Simulation summary

Q: What does PBEsol on HSE06 geometries give for the (O_i–Sc_Si) defect complex in 4H-silicon carbide (4H, charge +1, spin 1, on the quasi-cubic Si site, C1 symmetry) (remark: such values missed their lab check; the ground state is unsure; not corrected for spin contamination)?
A: The spin-spin dipolar zero-field splitting parameter D is 1023 MHz and the magnitude of the spin-spin contribution to the fine-structure parameter E is 252 MHz.